Simulation summary

1. a single Mg adatom on Ni(100): RPBE d_min(adatom–Ni) at the lowest-energy adsorption site 2.59 Å, adsorption height at the most stable site, measured from the clean surface's topmost atom 1.88 Å, Bader charge at the lowest-energy site 1.16 e, adatom local spin magnetic moment, magnitude, by Hirshfeld analysis at the energetically most favorable site 0.04 μ_B